First-principles data

At the HSE06 level, a Ge vacancy near the interface of pseudomorphic Si0.75Ge0.25 on Si(001) (7.6 Å into the Si0.75Ge0.25 from interface 1, at a site bonded to 2 Ge + 2 Si) (remark: one site in one model; this method missed its lab check) shows an isotropic hyperfine coupling constant A_iso of the 73Ge nucleus with the most spin density, charge state +1 of -130.3 MHz.